Calculated properties

According to r2SCAN, the (101) surface of CaY2S4 (space group Pnma) has a surface energy per unit area of 0.72 J/m².
According to r2SCAN+rVV10, the Ta5 W2(11-20) surface (space group R-3m) has a surface energy per unit area of 3.14 J/m².
According to r2SCAN, the (331) surface of Zr4Pt2N (space group Fd-3m) has a surface energy per unit area of 2.16 J/m².
According to r2SCAN, the (100) surface of Mg7Sc16CrO32 (space group P-43m) has a surface energy per unit area of 1.35 J/m².
At the r2SCAN level, the B-diniobium pentoxide(111) surface shows a surface energy per unit area of 0.78 J/m².
According to r2SCAN+rVV10, the Ag1 B4 C16 N16 Zn1(100) surface (space group C2/m) has a surface energy per unit area of 0.33 J/m².
According to r2SCAN, the Si4 Y5(110) surface (space group P4$_1$2$_1$2) has a surface energy per unit area of 1.20 J/m².
According to r2SCAN, the Ge1 N2 Y3(10-10) surface (space group P6$_3$/mmc) has a surface energy per unit area of 1.13 J/m².
According to r2SCAN+U, the Cu1 Mn1 Ni1 O4(110) surface (space group P4$_3$22) has a surface energy per unit area of 1.14 J/m².
At the r2SCAN level, the face-centered cubic strontium(110) surface shows a surface energy per unit area of 0.44 J/m².
According to r2SCAN+rVV10, the Ag1 Cu1 Sn1 Te4 Zn1(102) surface (space group I-4) has a surface energy per unit area of 0.47 J/m².
At the r2SCAN level, the Ga1 N2 V4(023) surface (space group Cmcm) shows a surface energy per unit area of 2.05 J/m².
At the r2SCAN level, the cubic perovskite potassium metatantalate(210) surface shows a surface energy per unit area of 1.21 J/m².
According to r2SCAN, the (011) surface of CdTiNb2O8 (space group P2) has a surface energy per unit area of 1.16 J/m².
According to r2SCAN+rVV10, the La1 Pt2 Si2(113) surface (space group P4/nmm) has a surface energy per unit area of 1.63 J/m².
At the r2SCAN level, the O6 Ru2 Y1(11-22) surface (space group P-31m) shows a surface energy per unit area of 1.27 J/m².